Y2Pt2Zn (Immm) | DFT-PBEsol | E_f: -1.0 eV per atom
GdIr2Ga2 (I4/mmm), -1% [001] uniaxial strain | PBEsol+U | magnetization M: 1.4 Bohr magnetons per atom
ordered Ga0.25Al0.75As0.75Sb0.25 (Cm) | DFT (r2SCAN) | V/N: 24 Å³ per atom
rutile tin(IV) oxide, -3% [001] uniaxial strain | DFT (r2SCAN) | strain averaged over the two transverse directions: 1.067 %